Simulation summary

rMS-RPBEl predicts that AgCo4W3 (P3m1) (remark: doubtful: it includes the strain energy of another functional's geometry) has an enthalpy of formation of 0.36 eV per atom.

LAK gives CaPtN (P42/mmc) an enthalpy of formation of -0.88 eV per atom.

GGA-PBEsol predicts that Nb2Ru2C3 (C2/m) has an enthalpy of formation of -0.18 eV per atom.

HSE gives Si5Te6 (C2/m) (remark: doubtful: it includes the strain energy of another functional's geometry) an enthalpy of formation of 0.19 eV per atom.